- CoRu$_2$Sb (Fm-3m): SevenNet-0 (machine-learned potential) formation energy from the elements 0.15 eV per atom
- FeNi$_4$Os (Pmmm): GGA-PBEsol formation energy from the elements 0.03 eV per atom
- Mg4Ag3 (I4/mmm): GGA-PBEsol formation energy from the elements -0.22 eV per atom
- As$_2$BIn$_2$P (Imm2): GGA-PBEsol formation energy from the elements 0.12 eV per atom
- Cd$_3$HgSe$_4$ (Pmm2): GGA-PBEsol formation energy from the elements -0.47 eV per atom
- Al$_4$GeSb$_2$Se (I-42m): HSE06 hybrid DFT formation energy from the elements -0.33 eV per atom
- C$_6$H$_4$Br$_2$O$_2$S (Pc): MS0 (remark: doubtful: it includes the strain energy of another functional's geometry) formation energy from the elements -0.19 eV per atom
- CdGeK$_2$O$_4$ (I-4): DFT-LDA (remark: doubtful: it includes the strain energy of another functional's geometry) formation energy from the elements -1.84 eV per atom
- BIrO$_3$ (R-3c): RPA@r2SCAN (remark: doubtful: it includes the strain energy of another functional's geometry) formation energy from the elements -1.58 eV per atom
- Pb$_2$Sb$_4$SiSn (I-4): HSE06 hybrid DFT formation energy from the elements 0.19 eV per atom
- C$_3$FeS$_6$Ta$_6$ (C2/m): GGA-PBEsol formation energy from the elements -0.95 eV per atom
- CdMg (R-3m): GGA-PBEsol formation energy from the elements -0.07 eV per atom [expt.: CdMg (B19, Pmma): formation enthalpy = -16.3 kJ/mol]
- NiSr$_3$ (P6$_3$22): r2SCAN meta-GGA formation energy from the elements 0.04 eV per atom
- TiPtSe2Te2 (P3m1): HSE06+D3(BJ) (remark: doubtful: it includes the strain energy of another functional's geometry) formation energy from the elements -0.70 eV per atom
- Mg2Ni3O8 (C2/m): GGA-PBEsol formation energy from the elements -1.43 eV per atom
- As$_2$Ba$_2$Cu (Cmc2$_1$): GGA-PBEsol formation energy from the elements -0.79 eV per atom
- La$_2$PSbY (Pmc2$_1$): AM05 (remark: doubtful: it includes the strain energy of another functional's geometry) formation energy from the elements -1.13 eV per atom
- Mg$_3$Nb$_2$S$_8$ (C2/m): r2SCAN meta-GGA formation energy from the elements -1.23 eV per atom
- Mo$_4$Nb$_2$Ta (R3m): HSE06 hybrid DFT formation energy from the elements 0.32 eV per atom
- MnU$_2$ (P6/mmm): PET-OMat-S (machine-learned potential) formation energy from the elements 0.04 eV per atom
- C$_3$H$_5$I$_5$NNb (Pna2$_1$): optB88-vdW (remark: doubtful: it includes the strain energy of another functional's geometry) formation energy from the elements -0.40 eV per atom
- B4NAsSb2 (P3m1): GGA-PBEsol formation energy from the elements 0.54 eV per atom
- Ag3Cu4 (I4/mmm): r2SCAN meta-GGA formation energy from the elements 0.05 eV per atom
- 2H-vanadium ditelluride: r2SCAN+D3(BJ) formation energy from the elements -0.39 eV per atom